With r2SCAN+rVV10, we obtain for MgMnCo2 (space group P4/mmm) (-2.25% biaxial strain in the (001) plane, other dimensions held) a magnetization M of 1.0 μB/atom.